Calculated properties

InGaZnO4 with an amorphous structure, In atom (neighbours O at 2.02, 2.05, 2.12 and 2.22 Å; nearest metal Zn at 3.28 Å; 3.05 Å from the defect) at an O vacancy (charge +2; the missing O was bonded to 3 In and 1 Ga; nearest metals In at 2.1 Å, Ga at 2.3 Å, In at 2.5 Å, In at 3.0 Å and Ga at 3.3 Å) / r2SCAN ΔSCF (remark: not checked against measurements; a learned potential made the glass; includes a lasting rearrangement of the glass; without the cell's charged background, about 0.2 eV higher per unit of positive charge) / core-level In 3d binding-energy shift (relative to its element's mean in the defect-free film) 0.43 eV